α-cristobalite SiO2(101) with 4.9 single silanols per nm², band of the antisymmetric C-H stretch of CH3 bonded to N (the higher in wavenumber of 2 such; 3 modes per cell) at the reacting site after the step O-SiMe3* + ZrCp(NMe2)3 → O-Zr(C5H5)(NMe2)2* + SiMe3(NMe2) (earlier: SiMe3(NMe2) binds at O-H and loses NMe2 as HNMe2), 1.6 nm² cell | r2SCAN+rVV10 (remark: not checked against measurements; the product may have lower forms) | infrared intensity (per cell, field normal to the surface) 5.2 km/mol
adsorbate-free Ru(0001), band of the symmetric Ru-O stretch of O bonded to C and two Ru (mixed with the skeletal bend at Ru bonded to O and 9 Ru; one mode per cell) at the reacting site after the step OMe* → H2C=O* + H* (earlier: OMe is adsorbed alone), 1.0 nm² per periodic cell | rev-vdW-DF2 (remark: not checked against measurements; the product may have lower forms) | infrared intensity (per cell, field normal to the surface) 2.0 km/mol
Si(100)-(2×1), with one H on each dimer atom, band of the antisymmetric C-H stretch of CH2 bonded to C and Si (mixed with the antisymmetric C-H stretch of CH2 bonded to two C; one mode per cell) at the reacting site after the step Si-H* + Si(nPr)(OMe)3 → Si-Si(nPr)(OMe)2* + MeOH, 1.2 nm² cell | PBEsol (remark: not checked against measurements; the product may have lower forms) | infrared intensity (per cell, field normal to the surface) 2.9 km/mol
amorphous InGaZnO4 with 6.9 OH/nm², band of the C-C stretch of CH3 bonded to C (the lower in wavenumber of 2 such; 2 modes per cell) at the reacting site before the step O-SiH2(NEt2)* + H2O → O-SiH2(OH)* + HNEt2 (earlier: SiH2(NEt2)2 binds at O-H and loses NEt2 as HNEt2), 1.2 nm² per periodic cell | r2SCAN+rVV10 (remark: not checked against measurements; one small patch, and a learned potential made the glass) | infrared intensity (per cell, field normal to the surface) 20 km/mol